Calculated properties

compound	space group	system	functional	result
HfZrS2Te2	-	Bi_Te defect (next to 2 Hf and 1 Zr) in a sheet, with 25% bismuth	PBEsol	near-Fermi-level density of states (DOS, window half-width ≈ 0.4 eV) 0.341 states/eV per atom
BaTiO3 (barium titanium oxide)	C2/c	(0 0 1) slab, 5.9 Å thick	HSE06	IP 6.43 eV
Ir4NiPd4	Imm2	-	PET-OMat-S (machine-learned potential)	G_Hill 99.70 GPa; isotropic Young's modulus in the Voigt–Reuss–Hill (VRH) scheme 262.9 GPa; highest Gamma-point phonon wavenumber of the calculated cell 212.2 cm-1; mixing energy relative to Ir4Ni5 and Ir4Pd5 in the I4/mmm structure 10.88 meV/atom; Poisson's ratio (Hill) 0.319; vL (polycrystal) 4.832 km s⁻¹
WRh3 (1 0 0) surface	I4/mmm	9.5 Å thick	r2SCAN+SOC	workfunction 4.85 eV
Ta2V3Rh	P63/mmc	-	LDA	near-Fermi-level density of states (DOS, window half-width ≈ 0.4 eV) 0.988 states/eV per atom
Cd5S2Se2Te	P1	Te_Se^{0} defect (site 2 of 2), pure-element reservoirs, 30-atom supercell	SevenNet-l3i5+D3(BJ) (machine-learned potential)	E_form 0.49 eV
V5Re6Si	Cmmm	-	PET-MAD-S 1.6 (machine-learned potential)	atomic volume 13.7 A^3/atom
Sc3ZnAl3Ge2 (10-10) surface	P-62m	17.6 Å thick	HSE06	calculated energy band gap 0.00 eV
PdAu2Al6	Immm	-	r2SCAN	near-Fermi-level density of states (DOS, window half-width ≈ 0.2 eV) 0.311 states/eV per atom
GeSi6C	R3m	-	r2SCAN	calculated energy band gap 0.00 eV
TiIrSi	Pnma	Hf_Ti defect, with 25% hafnium	TASK	near-Fermi-level density of states (DOS, window half-width ≈ 0.4 eV) 0.541 states/eV per atom
InGaAsSb (0 1 0) surface	Cm	6.5 Å thick	r2SCAN	average distance from each atom to its closest neighbor 2.555 Å; film thickness (nucleus to nucleus) 5.156 Å; minimum atomic pair distance r_min 2.431 Å